Calculated properties

ordered Sr₀.₅Ca₀.₅O₂ (C2, #5) | PET-MAD-S 1.6 (machine-learned potential) | bulk elastic modulus: 84 GPa
PtTiS₂Se₂ (P3̄m1, #164) | HSE06+D3(BJ) | bulk elastic modulus: 55 GPa
TiRb₂Cl₂I₄ (C2/m, #12) | PBEsol | bulk elastic modulus: 12 GPa
Co₂SbAsSe₂ (P2₁, #4) | PET-MAD-S 1.6 (machine-learned potential) | bulk elastic modulus: 117 GPa
TaAg₃S₃Te (R3m, #160) | PBEsol | bulk elastic modulus: 27 GPa
Al₄PAs₂Sb (R3m, #160) | MACE-MPA-0 (machine-learned potential) | bulk elastic modulus: 76 GPa
W₃Nb₂Zr (P4/mmm, #123) | PET-MAD-S 1.6 (machine-learned potential) | bulk elastic modulus: 162 GPa
Zn₃CdSe₂Te₂ (Cm, #8) | Stillinger-Weber (force field) | bulk elastic modulus: 64 GPa
Mg₃BeS₂Te₂ (R3m, #160) | PBEsol | bulk elastic modulus: 50 GPa
CoTiS₂ (P3̄1m, #162) | PET-OMat-S (machine-learned potential) | bulk elastic modulus: 102 GPa
Ba2Mg3CdSb4 (C222) | HSE06 | bulk elastic modulus: 36 GPa
stishovite (SiO₂) (P4₂/mnm, #136) | PET-OMAD-S (machine-learned potential) | bulk elastic modulus: 281 GPa; vs experiment: bulk modulus 314 GPa (stishovite)
Ti4TaCo3 (P4/mmm) | PBEsol | bulk elastic modulus: 185 GPa
MoW2AlN4 (P3m1) | PBEsol | bulk elastic modulus: 272 GPa
AgK₃Br₃I (Cm, #8) | HSE06 | bulk elastic modulus: 12 GPa
CoPtSi4 (P4/mmm) | PBEsol | bulk elastic modulus: 176 GPa
CdPbSTe (Pmm2) | PET-OMAD-S (machine-learned potential) | bulk elastic modulus: 33 GPa
MnSr₂O₂Cl₂ (I4/mmm, #139) | SevenNet-l3i5 (machine-learned potential) | bulk elastic modulus: 60 GPa
Y8Ru2CoNi (P422) | PBEsol | bulk elastic modulus: 74 GPa
KCsTe (P4₂/mmc, #131) | PBEsol | bulk elastic modulus: 13 GPa
SnHfPd₆ (Fm3̄m, #225) | PBEsol | bulk elastic modulus: 194 GPa
CuAl₂W (P4/mmm, #123) | PBEsol | bulk elastic modulus: 164 GPa
NbTa₂CN₂ (Cm, #8) | PET-MAD-S 1.6 (machine-learned potential) | bulk elastic modulus: 268 GPa
AlGaCuTa (Pmmm, #47) | N12 | bulk elastic modulus: 157 GPa
Sr6Te5Se (C2/m) | PET-OMAD-S (machine-learned potential) | bulk elastic modulus: 35 GPa
InC₃O₆H₃ (R3m, #160) | PBEsol | bulk elastic modulus: 88 GPa
ZnCdMg₂S₄ (Cm, #8) | PBEsol | bulk elastic modulus: 62 GPa
CuLaMgP₂ (P3m1, #156) | PET-MAD-S 1.6 (machine-learned potential) | bulk elastic modulus: 74 GPa
Cd₃MgGe₂O₈ (R3̄m, #166) | PBEsol | bulk elastic modulus: 156 GPa
hcp Ca (P6₃/mmc, #194) | PBEsol | bulk elastic modulus: 18 GPa; vs experiment: Ca (Fm-3m): bulk modulus 17.4 GPa (isothermal, piston-cylinder compression)
Ga₃AlBa₂Te₈ (P4̄2m, #111) | PBEsol | bulk elastic modulus: 25 GPa
RuBaSb (P4/nmm, #129) | PBEsol | bulk elastic modulus: 39 GPa